Simulation summary

DFT-r2SCAN run on Rh₂(TeO₃)₃ [Pnma, no. 62] finished: bulk modulus B0 = 53 GPa
r²SCAN+rVV10 run on beta-lithium arsenate finished: volume = 10 Å^3/atom
r²SCAN+rVV10 run on LiGdSe₂ [R3̄m, no. 166] finished: magnetic moment per atom = 0.0 Bohr magnetons per atom
DFT-HSE06 run on BaTi5O11 [P21/c] finished: theoretical minimum direct energy gap = 4.29 eV, theoretical band gap including spin-orbit coupling = 4.29 eV